At the DFT (PBEsol) level, orthorhombic silver antimony sulfide (Pmmm) ((001)-plane biaxial strain: +2.4%, cell clamped out of plane) shows an average nearest-neighbor distance ⟨d<sub>NN</sub>⟩ of 2.521 Å, a distance from antimony to the closest atom in its first coordination shell of 2.726 Å and a d<sub>max</sub> from Sb to its first coordination shell of 2.726 Å.

According to DFT (PBE), rhombohedral PbSiGe<sub>2</sub> (R3m) (under uniaxial strain of +2.4% in the [0001] direction, other dimensions fixed) has an average nearest-neighbor distance ⟨d<sub>NN</sub>⟩ of 2.538 Å, a distance from germanium to the closest atom in its first coordination shell of 2.444 Å and a d<sub>max</sub> from Ge to its first coordination shell of 2.833 Å.

At the DFT (PBE) level, CuPt-type In<sub>0.5</sub>Al<sub>0.5</sub>P (under uniaxial strain of +2.25% in the [11-20] direction, other dimensions fixed) shows an average nearest-neighbor distance ⟨d<sub>NN</sub>⟩ of 2.438 Å, a distance from indium to the closest atom in its first coordination shell of 2.539 Å and a d<sub>max</sub> from In to its first coordination shell of 2.593 Å.

At the rev-vdW-DF2 level, WCrP2I2 (P-6m2) (cell parameters taken from WMoP2I2) (remark: doubtful) shows an average nearest-neighbor distance ⟨d<sub>NN</sub>⟩ of 2.570 Å and an average Cr-site bond length (6 nearest neighbors) of 2.310 Å.

At the DFT (PBEsol) level, cubic K2SiF6 (Fm-3m) (+3% uniaxial strain along [111], other dimensions held) shows an average nearest-neighbor distance ⟨d<sub>NN</sub>⟩ of 1.966 Å, a distance from potassium to the closest atom in its first coordination shell of 2.882 Å and a d<sub>max</sub> from K to its first coordination shell of 2.948 Å.

According to DFT (PBE), InGaPAs (R3m) (+1.5% uniaxial strain along [11-20], other dimensions held) has an average nearest-neighbor distance ⟨d<sub>NN</sub>⟩ of 2.467 Å, a distance from indium to the closest atom in its first coordination shell of 2.563 Å and a d<sub>max</sub> from In to its first coordination shell of 2.680 Å.

At the DFT (PBE) level, CdZn7Te8 (R3m) (+2% biaxial strain in the (0001) plane, other dimensions held) shows an average nearest-neighbor distance ⟨d<sub>NN</sub>⟩ of 2.705 Å, a distance from tellurium to the closest atom in its first coordination shell of 2.688 Å and a d<sub>max</sub> from Te to its first coordination shell of 2.869 Å.

According to DFT (PBEsol), M'-yttrium tantalate ((001)-plane biaxial strain: -3.6%, cell clamped out of plane) has an average nearest-neighbor distance ⟨d<sub>NN</sub>⟩ of 1.953 Å, a distance from yttrium to the closest atom in its first coordination shell of 2.242 Å and a d<sub>max</sub> from Y to its first coordination shell of 2.348 Å.

At the DFT (PBEsol) level, NbWTi2O8 (P2/m) (+2% biaxial strain in the (010) plane, other dimensions held) shows an average nearest-neighbor distance ⟨d<sub>NN</sub>⟩ of 1.996 Å, a distance from oxygen to the closest atom in its first coordination shell of 1.962 Å and a d<sub>max</sub> from O to its first coordination shell of 2.056 Å.

At the DFT (PBEsol) level, a sheet of AlGa2Sb3Te9 shows an average nearest-neighbor distance ⟨d<sub>NN</sub>⟩ of 2.842 Å, a z<sub>max</sub> − z<sub>min</sub> of the atomic positions of 6.967 Å, a unit cell dimension a of 7.082 Å and an average Al-site bond length (6 nearest neighbors) of 2.814 Å.

At the DFT (PBEsol) level, CeLaCo2Si2 (P4mm) (+1% biaxial strain in the (001) plane, other dimensions held) shows an average nearest-neighbor distance ⟨d<sub>NN</sub>⟩ of 2.534 Å, a distance from cobalt to the closest atom in its first coordination shell of 2.310 Å and a d<sub>max</sub> from Co to its first coordination shell of 2.339 Å.

At the PBE+D3(BJ) level, Zr2S3Se (R3m) (on the lattice of Mo2S3Se) shows an average nearest-neighbor distance ⟨d<sub>NN</sub>⟩ of 2.513 Å and an average Zr-site bond length (6 nearest neighbors) of 2.532 Å.

At the DFT (PBE) level, a 2D slab of Cd<sub>2</sub>PCl (ΔL/L<sub>0</sub> = +2.4% along the in-plane direction orthogonal to a shortest lattice vector, other dimensions clamped) shows an average nearest-neighbor distance ⟨d<sub>NN</sub>⟩ of 2.572 Å, a z<sub>max</sub> − z<sub>min</sub> of the atomic positions of 3.763 Å, a distance from chlorine to the closest atom in its first coordination shell of 2.774 Å and a d<sub>max</sub> from Cl to its first coordination shell of 2.840 Å.

At the DFT (PBEsol) level, a 2D slab of ordered W<sub>0.5</sub>Mo<sub>0.5</sub>Te<sub>2</sub> shows an average nearest-neighbor distance ⟨d<sub>NN</sub>⟩ of 2.708 Å, a z<sub>max</sub> − z<sub>min</sub> of the atomic positions of 3.617 Å, a unit cell dimension a of 3.495 Å, a b-axis length of 6.051 Å and an average Te-site bond length (3 nearest neighbors) of 2.709 Å.

At the DFT (PBEsol) level, rhombohedral ordered MgSn<sub>0.5</sub>Ge<sub>0.5</sub>O<sub>3</sub> (R3) (under uniaxial strain of +1.6% in the [1-100] direction, other dimensions fixed) shows an average nearest-neighbor distance ⟨d<sub>NN</sub>⟩ of 1.964 Å, a distance from germanium to the closest atom in its first coordination shell of 1.882 Å and a d<sub>max</sub> from Ge to its first coordination shell of 1.994 Å.

According to DFT (PBE), MgHgZn2O4 (P3m1) (+2.25% shear strain between [0001] and [1-100]) has an average nearest-neighbor distance ⟨d<sub>NN</sub>⟩ of 2.017 Å, a distance from zinc to the closest atom in its first coordination shell of 1.964 Å and a d<sub>max</sub> from Zn to its first coordination shell of 2.039 Å.